Ca8Pt5Au (I-4, no. 82), neutral vacancy on the Ca sublattice (VCa) (site 1 of 2), pure-element reservoirs, 28-atom supercell by PBEsol -> E_f 1.46 eV